Q: What does r2SCAN+rVV10 on rev-vdW-DF2 geometries give for an ordered monolayer of the phosphonic acid C4H11O3P (R-PO(OH)2 → RPO3H* + ½ H2, R = butyl) on (111) face of bare aluminum (3.63 molecules per square nanometre, with 1 in the computational cell) (remark: not checked against measurements; a thicker slab binds a little more weakly)?
A: The grafting energy per molecule from the vapour onto the ungrafted surface (favourable when negative) is -2.75 eV.

Q: What does rev-vdW-DF2 give for an ordered monolayer of the thiol C10H5F17S (R-SH → RS* + H*, R = 1H,1H,2H,2H-perfluorodecyl, H* on a surface anion) on (001) face of bare monoclinic ZrO2 (3.73 molecules per square nanometre, with 1 in the computational cell) (remark: not checked against measurements; the surface may rebuild to a lower form)?
A: The grafting energy per molecule from the vapour onto the ungrafted surface (favourable when negative) is -2.08 eV and the reaction energy per unit area relative to the uncoated surface and gas-phase molecules (negative = favorable) is -7.8 eV/nm².

Task: estimate the optB88-vdW on rev-vdW-DF2 geometries result for an ordered monolayer of the phosphonic acid C12H27O3P (R-PO(OH)2 → RPO3H* + ½ H2, R = dodecyl) on (0001) face of bare rhenium (4.36 molecules per square nanometre, with 2 in the computational cell) (remark: not checked against measurements).
Answer: grafting energy per molecule from the vapour onto the ungrafted surface (favourable when negative) -3.70 eV

Q: What does BEEF-vdW on rev-vdW-DF2 geometries give for an ordered monolayer of the carboxylic acid C13H10O2 (R-COOH → RCOO* + H*, R = biphenyl-4-yl, H* on a surface anion) on clean rutile TiO2 (110) surface (5.23 molecules per square nanometre, with 2 in the computational cell) (remark: not checked against measurements; sensitive to the slab's thickness; not every molecule is bonded to the surface; protons moved, so the layer isn't quite the equation's product)?
A: The grafting energy per molecule from the vapour onto the ungrafted surface (favourable when negative) is -1.31 eV.

Task: estimate the rev-vdW-DF2 result for an ordered monolayer of the carboxylic acid C12H25NO2 (R-COOH → RCOO* + ½ H2, R = 11-aminoundecyl) on (111) face of bare rhodium (5.36 molecules per square nanometre, with 1 in the computational cell) (remark: not checked against measurements).
Answer: grafting energy per molecule from the vapour onto the ungrafted surface (favourable when negative) -1.75 eV, reaction energy per unit area relative to the uncoated surface and gas-phase molecules (negative = favorable) -9.4 eV/nm² and work function of the bare surface 5.46 eV

Task: estimate the rev-vdW-DF2 result for an ordered monolayer of the aminosilane C15H35NSi (O-H* + R-SiMe2(NMe2) → O-SiMe2R* + HNMe2, R = undecyl) on OH-terminated 4H-SiC(0001), one OH per outermost Si atom (3.05 molecules per square nanometre, with 1 in the computational cell) (remark: not checked against measurements; on the hexagonally stacked one of this polytype's two terraces; the reference surface relaxed to a lower form).
Answer: grafting energy per molecule from the vapour onto the ungrafted surface (favourable when negative) -0.81 eV and reaction energy per unit area relative to the uncoated surface and gas-phase molecules (negative = favorable) -2.5 eV/nm²

Task: estimate the BEEF-vdW on rev-vdW-DF2 geometries result for an ordered monolayer of the alcohol C4H10O (R-OH → RO* + H*, R = butyl, H* on a surface anion) on bare hexagonal La2O3(0001) (3.74 molecules per nm², 2 per cell) (remark: not checked against measurements; includes a rearrangement of the surface).
Answer: grafting energy per molecule from the vapour onto the ungrafted surface (favourable when negative) -1.07 eV

Q: What does optB88-vdW on rev-vdW-DF2 geometries give for an ordered monolayer of the phosphonic acid C12H27O3P (R-PO(OH)2 → RPO3H* + H*, R = dodecyl, H* on a surface anion) on bare rutile GeO2(110) (3.74 molecules per nm², 2 per cell) (remark: not checked against measurements; sensitive to the slab's thickness)?
A: The grafting energy per molecule from the vapour onto the ungrafted surface (favourable when negative) is -4.02 eV.